DFT results

DFT-HSE06 gives F6 Pb1 Rb1 Rh1 (F-43m, no. 216) (at 4 GPa) a computed E_gap of 4.28 eV.
HSE06+BSE gives CH3SiNO (Pnma, no. 62) (-2% biaxial strain in the (001) plane) a lowest direct exciton binding energy of 2.880 eV, a lowest bright exciton energy of 6.144 eV and a 589 nm refractive index with excitonic contributions included of 1.686.
DFT-r2SCAN gives In1 Ni2 (Pnma, no. 62) a lattice parameter a of 5.303 Å, a cell length b of 3.927 Å, a c-axis length of 7.796 Å, a crystallographic density Dx of 9.498 g cm⁻³, an average nearest-neighbour interatomic distance of 2.553 Å and a min. In–1NN distance of 2.548 Å.
rev-vdW-DF2 predicts that Fe1 Ir3 Nb4 (I4/mmm, no. 139) (remark: doubtful: it includes the strain energy of another functional's geometry) has an E_form of -0.35 eV per atom.
TM gives Ag1 In4 Li1 Sn2 Sr2 (Amm2, no. 38) (remark: doubtful: it includes the strain energy of another functional's geometry) an E_form of -0.41 eV per atom.
DFT-r2SCAN gives As3 Bi3 In7 N1 (R3m, no. 160) a cell volume per atom of 30.5 A^3/atom.
MACE-MPA-0 (machine-learned potential) predicts that C3 Ga2 Mn5 (R-3m, no. 166) has a cell volume per atom of 10.4 A^3/atom.
SCAN predicts that Ti2 W7 (P-3m1, no. 164) (on the lattice of Hf2W7) has an average DOS within approximately ±0.2 eV of the Fermi level of 0.765 states/eV per atom.
DFT-HSE06 gives Mg1 O4 Sr3 (Pm-3m, no. 221) a computed Eg (direct) of 3.544 eV.
M08-HX gives As1 B6 P5 (Cm, no. 8) (+1.12% shear strain between [001] and [010]) a computed E_gap of 3.89 eV.
MN12-SX gives Al2SeSCl2 (Pm) (+2.4% uniaxial strain along [010]) an onset energy of strong light absorption (abs. coeff. 10/μm) of 5.581 eV, a reflectance R at λ = 589 nm of 10.91 %, an index of refraction n for 589 nm light of 1.986, an imaginary part of the refractive index at 589 nm of 0.000, an index of refraction n for 193 nm light of 2.887 and an imaginary part of the refractive index at 193 nm of 0.503.
DFT (LDA) predicts that Cu1 Fe1 Pt6 (P4/mmm, no. 123) (remark: without LO-TO splitting) has a highest Γ-point phonon frequency of 215 cm-1.